{"compound": "RbKPtI6", "space_group": "F-43m", "system": "+0.75% uniaxial strain along [111]", "method": "MACE-MPA-0 (machine-learned potential)", "E(ε) − E(0) [meV/atom]": 0.093, "tension-positive uniaxial stress [GPa]": 0.097}
{"compound": "cubic In1 Mn1 Ni1 Pt1", "space_group": "#216", "method": "PET-OMat-S (machine-learned potential)", "volume per atom [Å³/atom]": 15.4}